{"compound": "Zr3La6O2", "space_group": "I4/mmm, #139", "method": "LDA", "remark": "doubtful: it includes the strain energy of another functional's geometry", "enthalpy of formation [eV/atom]": -0.66}
{"compound": "K2Li2SeTe", "space_group": "P4mm", "method": "PBEsol", "reciprocal of the direction-averaged inverse hole effective mass [mₑ]": 0.862, "G_H [GPa]": 14.34, "aggregate Young's modulus Y (VRH) [GPa]": 35.73, "single-crystal elastic constant C11 [GPa]": 46.89, "single-crystal elastic constant C12 [GPa]": 8.86}
{"compound": "PtRu", "space_group": "P4/mmm, #123", "method": "PBEsol", "cell volume per atom [Å³ per atom]": 14.1}
{"compound": "Ga3AlPAsSb2", "space_group": "Pm, #6", "method": "r2SCAN", "enthalpy of formation [eV/atom]": -0.33}
{"compound": "Al2MgSe4", "space_group": "I-42m, #121", "method": "r2SCAN", "lattice constant a [angstrom]": 5.459, "unit-cell edge length c [angstrom]": 11.85, "ρ_calc [g/cc]": 3.706, "⟨d_NN⟩ [angstrom]": 2.432}
{"compound": "SnPb5S5Te", "space_group": "P3m1, #156", "method": "HISS", "remark": "without LO-TO splitting", "maximum zone-center phonon frequency (no LO-TO splitting) [cm⁻¹]": 256}
{"compound": "TlAgS", "space_group": "Pnma, #62", "method": "PBEsol", "cell volume per atom [Å³ per atom]": 23.0}
{"compound": "Pb4Se2STe", "space_group": "Cmmm, #65", "method": "PBEsol", "remark": "doubtful: the cell and its end members may not have kept one structure", "alloy formation enthalpy from the Cmmm parent compounds Pb4Se3Te and Pb4S3Te [meV atom⁻¹]": -8.235}
{"compound": "Sn2La4Ca2PN", "space_group": "I4/mmm, #139", "method": "PBEsol", "enthalpy of formation [eV/atom]": -0.93}
{"compound": "Zn2Pd2La4BC", "space_group": "I4/mmm, #139", "system": "-2.4% uniaxial strain along [100]", "method": "PET-MAD-S 1.6 (machine-learned potential)", "cell volume per atom [Å³ per atom]": 23.0}
{"compound": "InBN2", "space_group": "P-4m2, #115", "system": "at 3 GPa", "method": "HSEsol", "calculated E_g^dir [eV]": 1.992}
{"compound": "SnSi4C5", "space_group": "Imm2, #44", "method": "r2SCAN", "cell volume per atom [Å³ per atom]": 11.3}
{"compound": "SnCdCu2SeTe3", "space_group": "Cm, #8", "method": "PBEsol", "enthalpy of formation [eV/atom]": -0.20}
{"compound": "Ga3AlP2N2", "space_group": "I4/mmm, #139", "method": "PBEsol", "average DOS within approximately ±0.4 eV of the Fermi level [states/eV per atom]": 0.333, "highest Γ-point phonon frequency of the simulation cell [cm⁻¹]": 435.1}
{"compound": "δ-Pd2Al3", "space_group": "P-3m1", "system": "-1% biaxial strain in the (11-20) plane", "method": "PBEsol", "average DOS within approximately ±0.2 eV of the Fermi level [states/eV per atom]": 0.234, "E_strain [meV atom⁻¹]": 2.685, "⟨σ_∥⟩ (tension positive) [GPa]": -2.762}
{"compound": "HfTaAl", "space_group": "Ima2", "system": "on the lattice of HfTaGa", "method": "r²SCAN+D3(BJ)-ATM+SOC", "average DOS within approximately ±0.2 eV of the Fermi level [states/eV per atom]": 0.423}
{"compound": "GeSi10C", "space_group": "P3m1", "method": "MACE-MPA-0 (machine-learned potential)", "remark": "without LO-TO splitting", "maximum zone-center phonon frequency (no LO-TO splitting) [cm⁻¹]": 637}
{"compound": "CuLa3N3", "space_group": "P4/mmm, #123", "method": "r2SCAN", "lattice constant a [angstrom]": 3.773, "unit-cell edge length c [angstrom]": 8.724, "ρ_calc [g/cc]": 6.985, "⟨d_NN⟩ [angstrom]": 2.239}
{"compound": "GaAl2As3", "space_group": "P3m1", "system": "-1% biaxial strain in the (10-10) plane", "method": "PET-MAD-S 1.6 (machine-learned potential)", "cell volume per atom [Å³ per atom]": 22.6}
{"compound": "Ag2CaBaTe2F2", "space_group": "P4mm, #99", "system": "at 2 GPa", "method": "PET-OMat-S (machine-learned potential)", "cell volume per atom [Å³ per atom]": 22.7}
{"compound": "CuLi3", "space_group": "Fm-3m, #225", "method": "WC", "average DOS within approximately ±0.2 eV of the Fermi level [states/eV per atom]": 0.378, "average band velocity magnitude at E_F [10⁵ m/s]": 7.138, "G_H [GPa]": 8.23, "aggregate Young's modulus Y (VRH) [GPa]": 22.51, "single-crystal elastic constant C11 [GPa]": 30.18, "single-crystal elastic constant C12 [GPa]": 27.46}
{"compound": "CaScLi2Ga2", "space_group": "P-3m1", "method": "HSE06", "cell volume per atom [Å³ per atom]": 20.9}
{"compound": "CaTe2", "space_group": "I4/mcm, #140", "method": "r2SCAN", "single-crystal elastic constant C33 [GPa]": 62.01, "single-crystal elastic constant C44 [GPa]": 20.93, "ν (Hill average)": 0.259}
{"compound": "SnAuNi2", "space_group": "Fm-3m, #225", "method": "r2SCAN", "enthalpy of formation [eV/atom]": -0.07}